First-principles data

Q: What does DFT (PBEsol) give for hexagonal Ti₇V [P-6m2]?
A: The density of states within about 0.2 eV of the Fermi level is 1.351 states/eV per atom.

Task: estimate the DFT (PBE) result for tetragonal MnOsAl₄ [P4/mmm].
Answer: volume 16.9 Å³ per atom

Q: What does WC give for trigonal SrMn₂As₂ [P-3m1] (remark: not the ground state)?
A: The calculated band gap is 0.00 eV.

Q: What does PBE+D3(BJ) give for rhombohedral InGaSe₂ [R3m]?
A: The calculated band gap is 0.33 eV.

Q: What does DFT (PBEsol) give for orthorhombic NaH₂AlCO₅ [Imma] (ε_[001] = +2%, uniaxial)?
A: The longest distance from Na to its first shell of neighbours is 2.446 Å and the mean transverse strain is -0.752 %.

Q: What does DFT-LDA give for rhombohedral GeSb₂Se₂Te₂ [R-3m] (+1.5% equibiaxial strain in (0001))?
A: The volume is 26.4 Å³ per atom.

Q: What does SevenNet-0+D3(BJ) (machine-learned potential) give for monoclinic WMoS₃Se [Cm] (-0.75% equibiaxial strain in (100))?
A: The energy relative to the unstrained cell is 1.625 meV/atom and the mean in-plane stress, positive in tension is -1.981 GPa.

Q: What does DFT (PBE) give for tetragonal zirconium silicate [P-4m2]?
A: The hole mass (harmonic mean over directions) is 1.932 m_e.

Q: What does MACE-MPA-0 (machine-learned potential) give for Pb2Si6C7Ge [P3m1]?
A: The formation energy is 0.37 eV per atom.

Q: What does SevenNet-l3i5 (machine-learned potential) give for tetragonal WVGeSi₃ [P4mm]?
A: The bulk modulus is 209 GPa.

Q: What does PET-OMat-S (machine-learned potential) give for cubic FePb₂TaO₆ [Fm-3m] (-2% equibiaxial strain in (111))?
A: The energy relative to the unstrained cell is 11.60 meV/atom and the mean in-plane stress, positive in tension is -7.353 GPa.

Task: estimate the SevenNet-0 (machine-learned potential) result for trigonal Cd₂SSe [P3m1].
Answer: volume 28.1 Å³ per atom

Task: estimate the HSE06@PBE result for trigonal gallium oxide [P-3m1].
Answer: calculated band gap 3.96 eV
Measurements on Ga2O3 (monoclinic, C2/m) find a band gap of 4.9 eV.

Task: estimate the PET-OMat-S (machine-learned potential) result for PdCo7 [Fmmm] (remark: without LO-TO splitting).
Answer: highest zone-center phonon frequency 261 cm⁻¹

Q: What does PBE+D3(BJ) give for trigonal ZrSSe [P3m1]?
A: The lattice constant a is 3.685 Å, the lattice constant c is 5.887 Å, the density is 4.850 g/cm³ and the mean distance to the nearest neighbour is 2.598 Å.

Task: estimate the MACE-MPA-0 (machine-learned potential) result for tetragonal Li₆O₂ClBr [P4/mmm] (+1% equibiaxial strain in (001)).
Answer: lowest optical phonon at the zone centre (negative if imaginary) 93.49 cm⁻¹

Q: What does DFT-LDA give for tetragonal BaSrIrO₄ [I4mm] (remark: doubtful)?
A: The net magnetic moment is 0.00 μB per atom.

Task: estimate the DFT (r2SCAN) result for orthorhombic LuAP [Imma].
Answer: volume 9.9 Å³ per atom

Q: What does DFT (r2SCAN) give for a freestanding sheet of hafnium trisulfide (at the lattice parameters of TiS₃)?
A: The electron affinity is 4.94 eV.

Task: estimate the DFT (PBE) result for cubic PdAg₂Sn [Fm-3m].
Answer: formation energy -0.08 eV per atom

Q: What does TPSS give for Ag4CuInSn2 [Pm] (-3% biaxial strain in the (010) plane)?
A: The density of states within about 0.2 eV of the Fermi level is 0.317 states/eV per atom.

Task: estimate the DFT (PBEsol) result for rutile (titanium dioxide) (+1.5% equibiaxial strain in (001)).
Answer: lattice constant a 4.660 Å, lattice constant c 2.912 Å, density 4.194 g/cm³, mean distance to the nearest neighbour 1.941 Å, shortest distance from Ti to its first shell of neighbours 1.941 Å and longest distance from Ti to its first shell of neighbours 2.012 Å
In experiments on unstrained TiO2 (rutile, P42/mnm), a = 4.599, c = 2.96 Å (single crystal) and the density is 4.23 g/cm³ (natural mineral).

Q: What does Tersoff (force field) give for SiGe [Cm] (-3% uniaxial strain along [100])?
A: The energy relative to the unstrained cell is 7.224 meV/atom and the uniaxial stress, positive in tension is -3.216 GPa.

Q: What does LDA (VWN) give for hexagonal TiBi [P6₃/mmc]?
A: The density of states within about 0.2 eV of the Fermi level is 0.963 states/eV per atom and the mean Fermi velocity is 2.166 10⁵ m/s.

Task: estimate the r²SCAN+rVV10 result for MoN [I4/mmm] (remark: doubtful: it includes the strain energy of another functional's geometry).
Answer: energy relative to the NiAs type structure 247.7 meV/atom

Task: estimate the PBE+D3(BJ) result for trigonal W₂Sn₂S₃Se₅ [P3m1] (at 2 GPa).
Answer: lattice constant a 3.403 Å, lattice constant c 24.28 Å, density 7.474 g/cm³, mean distance to the nearest neighbour 2.580 Å, shortest distance from W to its first shell of neighbours 2.465 Å and longest distance from W to its first shell of neighbours 2.557 Å

Q: What does DFT (PBEsol) give for rhombohedral Pb₄SnSe₅ [R-3m] (-1% equibiaxial strain in (0001))?
A: The calculated band gap is 0.00 eV.

Q: What does WC give for TaNb2P3 [C2/m] (remark: doubtful: it includes the strain energy of another functional's geometry)?
A: The formation energy is -0.66 eV per atom.

Q: What does DFT (r2SCAN) give for cubic cesium lead bromide (remark: doubtful: it includes the strain energy of another functional's geometry)?
A: The formation energy is -1.59 eV per atom.

Q: What does DFT (PBEsol) give for cubic LiBiHfTiO₆ [F-43m]?
A: The volume is 12.3 Å³ per atom.

Q: What does DFT (r2SCAN) give for tetragonal VW₂GeSi₅ [I4mm]?
A: The calculated band gap is 0.00 eV.

Q: What does HSE06@PBE give for Bi2O2Se [I4/mmm] (-4.5% uniaxial strain along [001])?
A: The calculated smallest direct gap is 1.958 eV.